Q: What does AM05 give for the (100) surface of In5Sb4Bi (Imm2) (7.0 Å film)?
A: The VBM depth below vacuum is 4.33 eV.

Q: What does r²SCAN give for the (110) surface of chalcopyrite AgAlSe2 (I-42d) (4.3 Å film)?
A: The γ_surf is 0.37 J/m^2.